With DD-RSH-CAM, we obtain for the As interstitial in zinc selenide a nearest-neighbour distance dNN of As (neighbour: Zn), charge +1 of 2.33 Å, a nearest-neighbour distance dNN of As (neighbour: Se), charge 0 of 2.34 Å and a nearest-neighbour distance dNN of As (neighbour: Zn), charge -1 of 2.32 Å.